First-principles data

Within r2SCAN ΔSCF on r2SCAN+rVV10 geometries, a surface Al atom (bonded to 3 O, and to O of the adsorbate; 0.1 Å below the adsorbate-free surface's top heavy atom) beside reacted acetic acid (split into C2H3O2 (on Al) and H (on O)) on clean amorphous Al₂O₃ surface (coverage 0.90 per nm²) (remark: one small patch, and a learned potential made the glass; other products may be lower) is found to have an Al 2p3/2 core-level shift with respect to the substrate line of -0.20 eV, an initial-state contribution to the Al 2p3/2 core-level shift relative to the substrate peak of -0.55 eV and a final-state (screening) contribution to the Al 2p3/2 binding energy shift from the substrate line of 0.35 eV.